When S on Si's site with added H near the interface of pseudomorphic Si0.75Ge0.25 on Si(001) (3.3 Å into the Si0.75Ge0.25 from interface 1) is calculated with DFT-HSE06 (remark: one site in one model; this method missed its lab check), the one third of the trace of the 29Si hyperfine tensor A, atom with the most spin, charge state 0 is -28.0 MHz.

When a Si vacancy near the interface of Si3N4 on Si(111) (0.7 Å into the Si from interface 1, at a site bonded to 1 N + 3 Si) is calculated with DFT-HSE06 (remark: one site in one model; the defect moves or rebonds away from this site; this method missed its lab check), the one third of the trace of the 29Si hyperfine tensor A, atom with the most spin, charge state +1 is -285.5 MHz.

We ran DFT-HSE06 on N on C's site with added H near the interface of SiO2 on the polar faces of 4H-SiC (3.9 Å into the 4H-SiC from interface 1, the Si face, (0001), of 4H-SiC against SiO2) (remark: one site in one model; this method missed its lab check) and found that its one third of the trace of the 29Si hyperfine tensor A, atom with the most spin, charge state +1 is -204.7 MHz.

We ran DFT-HSE06 on interstitial hydrogen near the interface of a HfO₂/SiO₂ stack on Si₀.₇₅Ge₀.₂₅(001) strained to the Si lattice (0.6 Å into the Si0.75Ge0.25 from interface 1, the upper (001) face of Si0.75Ge0.25 against SiO2, bonded to 2 Si at charge +1, bonded to 1 Si at charge -1) (remark: one site in one model; this method missed its lab check) and found that its one third of the trace of the 29Si hyperfine tensor A, atom with the most spin, charge state 0 is -196.9 MHz.